Simulation summary

When a zinc-for-silver substitution in AgCu3 intermetallic (P4/mmm, #123) (with 12.5% zinc) is calculated with r2SCAN, the unit-cell parameter a is 2.755 Å, the c-axis length is 13.51 Å, the mean distance between the dopant and its 12 nearest neighbours is 2.659 Å and the per-atom volume change ΔV/V0 is -0.913 %.

We ran GAM on a (10-11)-oriented surface of Co3Ni2 intermetallic (R-3m, #166) (8.5-Å-thick slab) and found that its total magnetic moment per atom is 1.35 Bohr magnetons per atom.

When a (1 0 0)-oriented surface of La4Pd2Ag5 intermetallic (P2/m, #10) (22.1-Å-thick slab) is calculated with r2SCAN, the vacuum work function is 3.45 eV.

We ran PBEsol+DMFT on a (10-10)-oriented surface of La3CoGa3Sn2 intermetallic (P-62m, #189) (6.4-Å-thick slab) and found that its long-time d-shell moment in the paramagnet (maximum over sites) is 0.143 μB, its instantaneous d-shell moment (maximum over sites) is 1.432 μB and its quasiparticle mass enhancement is 1.052.